## Mg6ZnSn (P4/mmm)
r2SCAN results
ω_p: 6.80 eV
square root of the mean-square Fermi velocity: 10.2 ×10⁵ m/s
interconnect figure of merit ρλ: 11.4 ×10⁻¹⁶ Ω m²
minimum plasma frequency: 6.73 eV
maximum plasma energy ħω_p: 6.83 eV
product of resistivity and electron mean free path along the most favourable axis: 11.3 ×10⁻¹⁶ Ω m²

## Ti2PtGe2 (C2/m)
r2SCAN results
ω_p: 2.27 eV
square root of the mean-square Fermi velocity: 2.52 ×10⁵ m/s
interconnect figure of merit ρλ: 26.7 ×10⁻¹⁶ Ω m²
minimum plasma frequency: 2.04 eV
maximum plasma energy ħω_p: 2.60 eV
product of resistivity and electron mean free path along the most favourable axis: 22.3 ×10⁻¹⁶ Ω m²

## Bi2 Pd1 Pt1 (#164)
r2SCAN results
ω_p: 6.87 eV
square root of the mean-square Fermi velocity: 9.14 ×10⁵ m/s
interconnect figure of merit ρλ: 10.2 ×10⁻¹⁶ Ω m²
minimum plasma frequency: 6.04 eV
maximum plasma energy ħω_p: 7.26 eV
product of resistivity and electron mean free path along the most favourable axis: 9.06 ×10⁻¹⁶ Ω m²

## Nb4 Ni1 P1 (#124)
r2SCAN results
ω_p: 2.87 eV
square root of the mean-square Fermi velocity: 2.58 ×10⁵ m/s
interconnect figure of merit ρλ: 16.4 ×10⁻¹⁶ Ω m²
minimum plasma frequency: 2.58 eV
maximum plasma energy ħω_p: 3.38 eV
product of resistivity and electron mean free path along the most favourable axis: 12.0 ×10⁻¹⁶ Ω m²

## Ca3Rh7Ga2 (R-3m)
r2SCAN results
ω_p: 2.69 eV
square root of the mean-square Fermi velocity: 3.59 ×10⁵ m/s
interconnect figure of merit ρλ: 26.7 ×10⁻¹⁶ Ω m²
minimum plasma frequency: 1.90 eV
maximum plasma energy ħω_p: 3.01 eV
product of resistivity and electron mean free path along the most favourable axis: 22.0 ×10⁻¹⁶ Ω m²

## Ge1 Ir3 Zr2 (#166)
r2SCAN results
ω_p: 4.45 eV
square root of the mean-square Fermi velocity: 5.25 ×10⁵ m/s
interconnect figure of merit ρλ: 13.6 ×10⁻¹⁶ Ω m²
minimum plasma frequency: 3.77 eV
maximum plasma energy ħω_p: 5.57 eV
product of resistivity and electron mean free path along the most favourable axis: 9.71 ×10⁻¹⁶ Ω m²

## F9 Hg2 K1 Rb3 (#164)
r2SCAN results
ω_p: 0.59 eV
square root of the mean-square Fermi velocity: 1.15 ×10⁵ m/s
interconnect figure of merit ρλ: 190 ×10⁻¹⁶ Ω m²
minimum plasma frequency: 0.36 eV
maximum plasma energy ħω_p: 0.67 eV
product of resistivity and electron mean free path along the most favourable axis: 157 ×10⁻¹⁶ Ω m²

## La8Ir5Pd (I-4)
r2SCAN results
ω_p: 2.60 eV
square root of the mean-square Fermi velocity: 3.93 ×10⁵ m/s
interconnect figure of merit ρλ: 30.0 ×10⁻¹⁶ Ω m²
minimum plasma frequency: 2.53 eV
maximum plasma energy ħω_p: 2.64 eV
product of resistivity and electron mean free path along the most favourable axis: 29.5 ×10⁻¹⁶ Ω m²

## Ca2 Ga6 Mg1 Ni1 (#164)
r2SCAN results
ω_p: 4.64 eV
square root of the mean-square Fermi velocity: 6.68 ×10⁵ m/s
interconnect figure of merit ρλ: 15.9 ×10⁻¹⁶ Ω m²
minimum plasma frequency: 3.94 eV
maximum plasma energy ħω_p: 4.96 eV
product of resistivity and electron mean free path along the most favourable axis: 14.5 ×10⁻¹⁶ Ω m²

## Cu1 Hf4 P1 (#124)
r2SCAN results
ω_p: 3.11 eV
square root of the mean-square Fermi velocity: 2.94 ×10⁵ m/s
interconnect figure of merit ρλ: 16.8 ×10⁻¹⁶ Ω m²
minimum plasma frequency: 2.72 eV
maximum plasma energy ħω_p: 3.78 eV
product of resistivity and electron mean free path along the most favourable axis: 13.2 ×10⁻¹⁶ Ω m²

## La1 Pd1 Si1 (#14)
r2SCAN results
ω_p: 1.44 eV
square root of the mean-square Fermi velocity: 2.10 ×10⁵ m/s
interconnect figure of merit ρλ: 54.2 ×10⁻¹⁶ Ω m²
minimum plasma frequency: 1.02 eV
maximum plasma energy ħω_p: 1.62 eV
product of resistivity and electron mean free path along the most favourable axis: 43.1 ×10⁻¹⁶ Ω m²

## 3C-SrIrO3
r2SCAN results
ω_p: 2.14 eV
square root of the mean-square Fermi velocity: 2.31 ×10⁵ m/s
interconnect figure of merit ρλ: 27.1 ×10⁻¹⁶ Ω m²
minimum plasma frequency: 2.09 eV
maximum plasma energy ħω_p: 2.17 eV
product of resistivity and electron mean free path along the most favourable axis: 26.1 ×10⁻¹⁶ Ω m²

## F10 K1 Ra4 (#87)
r2SCAN results
ω_p: 0.42 eV
square root of the mean-square Fermi velocity: 0.31 ×10⁵ m/s
interconnect figure of merit ρλ: 94.7 ×10⁻¹⁶ Ω m²
minimum plasma frequency: 0.39 eV
maximum plasma energy ħω_p: 0.46 eV
product of resistivity and electron mean free path along the most favourable axis: 82.0 ×10⁻¹⁶ Ω m²

## BaFe2Ga9 (P6/mmm)
r2SCAN results
ω_p: 2.33 eV
square root of the mean-square Fermi velocity: 4.34 ×10⁵ m/s
interconnect figure of merit ρλ: 50.3 ×10⁻¹⁶ Ω m²
minimum plasma frequency: 2.13 eV
maximum plasma energy ħω_p: 2.67 eV
product of resistivity and electron mean free path along the most favourable axis: 31.4 ×10⁻¹⁶ Ω m²

## Rh12GaB6 (Im-3)
r2SCAN results
ω_p: 2.74 eV
square root of the mean-square Fermi velocity: 2.24 ×10⁵ m/s
interconnect figure of merit ρλ: 16.5 ×10⁻¹⁶ Ω m²
degree of spin polarization of the current: 19 %

## Y2RhAs2 (P63/mmc)
r2SCAN results
ω_p: 3.12 eV
square root of the mean-square Fermi velocity: 3.75 ×10⁵ m/s
interconnect figure of merit ρλ: 23.9 ×10⁻¹⁶ Ω m²
minimum plasma frequency: 0.61 eV
maximum plasma energy ħω_p: 3.80 eV
product of resistivity and electron mean free path along the most favourable axis: 16.2 ×10⁻¹⁶ Ω m²

## Cu5 La4 Pt2 (#10)
r2SCAN results
ω_p: 3.16 eV
square root of the mean-square Fermi velocity: 3.73 ×10⁵ m/s
interconnect figure of merit ρλ: 19.8 ×10⁻¹⁶ Ω m²
minimum plasma frequency: 2.77 eV
maximum plasma energy ħω_p: 3.40 eV
product of resistivity and electron mean free path along the most favourable axis: 17.5 ×10⁻¹⁶ Ω m²

## Ag2 Al4 Ba1 (#65)
r2SCAN results
ω_p: 6.08 eV
square root of the mean-square Fermi velocity: 9.11 ×10⁵ m/s
interconnect figure of merit ρλ: 12.9 ×10⁻¹⁶ Ω m²
minimum plasma frequency: 3.73 eV
maximum plasma energy ħω_p: 6.99 eV
product of resistivity and electron mean free path along the most favourable axis: 10.0 ×10⁻¹⁶ Ω m²

## Cl1 H1 Lu1 (#166)
r2SCAN+rVV10 results
ω_p: 1.64 eV
square root of the mean-square Fermi velocity: 3.32 ×10⁵ m/s
interconnect figure of merit ρλ: 74.2 ×10⁻¹⁶ Ω m²
minimum plasma frequency: 0.41 eV
maximum plasma energy ħω_p: 1.98 eV
product of resistivity and electron mean free path along the most favourable axis: 52.1 ×10⁻¹⁶ Ω m²

## Y2GaSe (R-3m)
r2SCAN results
ω_p: 3.64 eV
square root of the mean-square Fermi velocity: 6.04 ×10⁵ m/s
interconnect figure of merit ρλ: 22.7 ×10⁻¹⁶ Ω m²
minimum plasma frequency: 2.62 eV
maximum plasma energy ħω_p: 4.05 eV
product of resistivity and electron mean free path along the most favourable axis: 18.1 ×10⁻¹⁶ Ω m²

## Al3 Hf3 Ir2 Rh1 (#189)
r2SCAN results
ω_p: 3.62 eV
square root of the mean-square Fermi velocity: 4.33 ×10⁵ m/s
interconnect figure of merit ρλ: 18.0 ×10⁻¹⁶ Ω m²
minimum plasma frequency: 2.45 eV
maximum plasma energy ħω_p: 5.22 eV
product of resistivity and electron mean free path along the most favourable axis: 9.47 ×10⁻¹⁶ Ω m²

## Al1 Cu5 Y12 (#71)
r2SCAN results
ω_p: 1.67 eV
square root of the mean-square Fermi velocity: 1.88 ×10⁵ m/s
interconnect figure of merit ρλ: 35.9 ×10⁻¹⁶ Ω m²
minimum plasma frequency: 1.53 eV
maximum plasma energy ħω_p: 1.90 eV
product of resistivity and electron mean free path along the most favourable axis: 27.6 ×10⁻¹⁶ Ω m²

## La10Sn3Bi3 (P-62m)
r2SCAN results
ω_p: 1.82 eV
square root of the mean-square Fermi velocity: 2.71 ×10⁵ m/s
interconnect figure of merit ρλ: 50.1 ×10⁻¹⁶ Ω m²
minimum plasma frequency: 1.50 eV
maximum plasma energy ħω_p: 2.33 eV
product of resistivity and electron mean free path along the most favourable axis: 35.6 ×10⁻¹⁶ Ω m²

## Al1 Fe6 Ga2 (#12)
r2SCAN results
ω_p: 5.23 eV
square root of the mean-square Fermi velocity: 6.37 ×10⁵ m/s
interconnect figure of merit ρλ: 13.5 ×10⁻¹⁶ Ω m²
minimum plasma frequency: 4.28 eV
maximum plasma energy ħω_p: 5.77 eV
product of resistivity and electron mean free path along the most favourable axis: 11.4 ×10⁻¹⁶ Ω m²

## Co3 Pd1 (#194)
r2SCAN results
ω_p: 5.88 eV
square root of the mean-square Fermi velocity: 6.29 ×10⁵ m/s
interconnect figure of merit ρλ: 11.7 ×10⁻¹⁶ Ω m²
minimum plasma frequency: 5.74 eV
maximum plasma energy ħω_p: 6.15 eV
product of resistivity and electron mean free path along the most favourable axis: 9.89 ×10⁻¹⁶ Ω m²

## V8Ru (I4/mmm)
r2SCAN results
ω_p: 5.77 eV
square root of the mean-square Fermi velocity: 3.60 ×10⁵ m/s
interconnect figure of merit ρλ: 5.98 ×10⁻¹⁶ Ω m²
minimum plasma frequency: 5.06 eV
maximum plasma energy ħω_p: 6.97 eV
product of resistivity and electron mean free path along the most favourable axis: 3.89 ×10⁻¹⁶ Ω m²

## As1 Ge1 La2 Pd2 (#187)
r2SCAN results
ω_p: 3.06 eV
square root of the mean-square Fermi velocity: 3.79 ×10⁵ m/s
interconnect figure of merit ρλ: 24.8 ×10⁻¹⁶ Ω m²
minimum plasma frequency: 1.20 eV
maximum plasma energy ħω_p: 3.65 eV
product of resistivity and electron mean free path along the most favourable axis: 19.2 ×10⁻¹⁶ Ω m²

## In2 Sc1 Y6 (#12)
r2SCAN results
ω_p: 1.75 eV
square root of the mean-square Fermi velocity: 2.53 ×10⁵ m/s
interconnect figure of merit ρλ: 45.1 ×10⁻¹⁶ Ω m²
minimum plasma frequency: 1.15 eV
maximum plasma energy ħω_p: 2.38 eV
product of resistivity and electron mean free path along the most favourable axis: 28.3 ×10⁻¹⁶ Ω m²

## Ba2MgZn3Al4 (P-4m2)
r2SCAN results
ω_p: 4.72 eV
square root of the mean-square Fermi velocity: 6.86 ×10⁵ m/s
interconnect figure of merit ρλ: 15.6 ×10⁻¹⁶ Ω m²
minimum plasma frequency: 4.27 eV
maximum plasma energy ħω_p: 4.93 eV
product of resistivity and electron mean free path along the most favourable axis: 13.9 ×10⁻¹⁶ Ω m²

## Bi1 In2 La8 (#12)
r2SCAN results
ω_p: 2.08 eV
square root of the mean-square Fermi velocity: 2.24 ×10⁵ m/s
interconnect figure of merit ρλ: 27.7 ×10⁻¹⁶ Ω m²
minimum plasma frequency: 1.89 eV
maximum plasma energy ħω_p: 2.28 eV
product of resistivity and electron mean free path along the most favourable axis: 22.9 ×10⁻¹⁶ Ω m²

## Fr2 Pb1 Tl2 (#15)
r2SCAN results
ω_p: 2.11 eV
square root of the mean-square Fermi velocity: 5.89 ×10⁵ m/s
interconnect figure of merit ρλ: 71.0 ×10⁻¹⁶ Ω m²
minimum plasma frequency: 0.89 eV
maximum plasma energy ħω_p: 3.42 eV
product of resistivity and electron mean free path along the most favourable axis: 29.7 ×10⁻¹⁶ Ω m²

## Y2CuB2 (Cmmm)
r2SCAN results
ω_p: 4.98 eV
square root of the mean-square Fermi velocity: 4.96 ×10⁵ m/s
interconnect figure of merit ρλ: 10.6 ×10⁻¹⁶ Ω m²
minimum plasma frequency: 3.95 eV
maximum plasma energy ħω_p: 6.18 eV
product of resistivity and electron mean free path along the most favourable axis: 7.06 ×10⁻¹⁶ Ω m²